Calculated properties

interstitial F atom in the vicinity of the a-Al<sub>2</sub>O<sub>3</sub>/a-InGaZn<sub>4</sub>O<sub>7</sub> interface, on the a-Al<sub>2</sub>O<sub>3</sub> side, 3.7 Å from interface 1, bonds to Al: 1 at charge +1, 2 at charge -1 by HSE06 (remark: one site in one model; a metastable level; includes a wider rearrangement of the stack; involves a charge at which the stack's own anions bond to each other; the defect moves or rebonds away from this site; its depth differs with its charge; this method missed its lab check) => E(+1/0) − E<sub>V</sub>, with E<sub>V</sub> of amorphous InGaZn<sub>4</sub>O<sub>7</sub> 1.23 eV, conduction band minimum of amorphous InGaZn<sub>4</sub>O<sub>7</sub> minus the (+1/0) charge transition level 1.24 eV, E(+1/0) − E<sub>V</sub>, with E<sub>V</sub> of amorphous Al<sub>2</sub>O<sub>3</sub> 1.29 eV, conduction band minimum of amorphous Al<sub>2</sub>O<sub>3</sub> minus the (+1/0) charge transition level 4.15 eV
Mg on Hf's site near the interface of amorphous HfO2 on amorphous InGaZn4O7, 0.7 Å into the amorphous HfO2 from interface 1, at a site bonded to 5 O by HISS (remark: one site in one model; involves a charge at which the stack's own anions bond to each other; not converged with the cell's size; the same calculation in HSE06 missed its lab check) => E(+2/0) − E<sub>V</sub>, with E<sub>V</sub> of amorphous InGaZn<sub>4</sub>O<sub>7</sub> 2.02 eV, E(0/-2) − E<sub>V</sub>, with E<sub>V</sub> of amorphous InGaZn<sub>4</sub>O<sub>7</sub> 2.20 eV